Simulation summary

PET-OMat-S (machine-learned potential) run on W3Ag [Immm] finished: isotropic shear modulus μ (Hill approximation) = 74.24 GPa, modulus of elasticity (Hill average) = 201.2 GPa, isotropic Poisson ratio (VRH) = 0.355, longitudinal sound velocity vl (polycrystalline) = 4.456 km s⁻¹, transverse wave speed cT in a polycrystalline solid = 2.114 km s⁻¹, Debye temperature from elastic constants = 278.2 K
PBEsol+U run on AlAu6MgBa2 [R-3m] finished: near-Fermi-level density of states (DOS, window half-width ≈ 0.4 eV) = 0.408 states/eV per atom